Simulation summary

TiCuAl6 (P4/mmm) was studied in HSE06 hybrid DFT, where its calculated band gap Eg equals 0.0 eV.
Within r2SCANh, CsRbPb2STe2 (Cm, No. 8) (strained +3.6% in shear between [001] and [010]) is found to have a calculated band gap Eg of 1.5 eV.
BaSrZnAg (F-43m, No. 216) was studied in DFT-LDA, where its calculated band gap Eg equals 0.0 eV.
Sc3ZrCu2 (P4/mmm, No. 123) was studied in DFT (PBEsol), where its calculated band gap Eg equals 0.0 eV.
Within HISS, ZnCdP4 (Pc) is found to have a calculated band gap Eg of 2.4 eV.
Ca3As2P (P-62m, No. 189) (under uniaxial strain of +0.75% in the [0001] direction) was studied in r2SCAN+D3(BJ) (remark: doubtful: the gap is so narrow that the bands may be crossed or inverted), where its calculated band gap Eg equals 0.1 eV.
Within HSE06 hybrid DFT, ErFe2Si2 (I4/mmm, No. 139) (-1% equibiaxial strain in (001)) is found to have a calculated band gap Eg of 0.0 eV.
Within DFT-LDA, Al2CS (P-4m2, No. 115) (at 4.5 gigapascals) is found to have a calculated band gap Eg of 0.3 eV.
Within r2SCAN+rVV10, BaIrNiCu (R3m, No. 160) (+0.8% equibiaxial strain in (0001)) is found to have a calculated band gap Eg of 0.0 eV.
Within HSE12s+SOC, Ti4Al3 (P6/mmm) is found to have a calculated band gap Eg of 0.0 eV.
Ga3Al2AsSb4 (Imm2, No. 44) (under uniaxial strain of -0.75% in the [010] direction) was studied in HSE06 hybrid DFT, where its calculated band gap Eg equals 1.0 eV.
Within DFT-LDA, GeSi3 (R-3, No. 148) (-0.5% equibiaxial strain in (0001)) is found to have a calculated band gap Eg of 0.0 eV.
In the lab, HfSe2 (1T) shows a band gap of 1.1 eV (indirect). HfSe2 (Pbca) was studied in MS-PBEl, where its calculated band gap Eg equals 1.0 eV.
Within DFT (PBEsol), Zr2TiOs3 (P-3m1, No. 164) is found to have a calculated band gap Eg of 0.0 eV.
Within r2SCAN+rVV10, HgGa2Se2Te2 (C2, No. 5) is found to have a calculated band gap Eg of 1.0 eV.
Within HSE06 hybrid DFT, Hf3C2 (R3m, No. 160) is found to have a calculated band gap Eg of 0.0 eV.